Calculations on Ag2BaSiSe2S2 (space group C2) with r²SCAN+rVV10 yield an incompressibility of 46 GPa.